First-principles data

crystal & symmetry & case & method & remark & result \\
\hline
cubic Zn3MgSe4 & P-43m & Ta_{Mg}, alloy with ordered site occupancies & r2SCAN & - & shortest Ta–Se separation, defect charge +3 2.44 angstrom; Δr(Ta) from the lattice site, q = +3 0.02 angstrom; shortest Ta–Se separation, defect charge +2 2.47 angstrom; Δr(Ta) from the lattice site, q = +2 0.00 angstrom; shortest Ta–Se separation, defect charge +1 2.53 angstrom; Δr(Ta) from the lattice site, q = +1 0.01 angstrom \\
cubic Zn7MgSe8 & F-43m & Ta_{Mg}, alloy with ordered site occupancies & DD-RSH-CAM & - & shortest Ta–Se separation, defect charge +3 2.39 angstrom; Δr(Ta) from the lattice site, q = +3 0.02 angstrom; shortest Ta–Se separation, defect charge +2 2.47 angstrom; Δr(Ta) from the lattice site, q = +2 0.02 angstrom; shortest Ta–Se separation, defect charge +1 2.52 angstrom; Δr(Ta) from the lattice site, q = +1 0.01 angstrom \\
antimonselite (Sb2Se3) & - & Ta_{i} & HSE06 & this charge state isn't settled & shortest Ta–Se separation, defect charge +5 2.40 angstrom; shortest Ta–Se separation, defect charge -1 2.34 angstrom \\